Crystal	Symmetry	Functional	Elastic stiffness constant C<sub>44</sub> [GPa]	Poisson's ratio ν<sub>H</sub> in the Hill approximation	Longitudinal sound velocity v<sub>l</sub> (polycrystalline) [km/s]	Transverse wave speed c<sub>T</sub> in a polycrystalline solid [km/s]	θ<sub>D</sub> from elastic constants [K]
magnesium cadmium zinc sulfide (Mg<sub>2</sub>Cd<sub>4</sub>ZnS<sub>7</sub>)	R3m	PET-MAD-S 1.6+D3(BJ) (machine-learned potential)	15.51	0.370	4.648	2.112	248.0
ordered Ta<sub>0.5</sub>Nb<sub>0.5</sub>W<sub>3</sub>	P4/mmm	PBEsol	119.4	0.307	5.104	2.692	355.3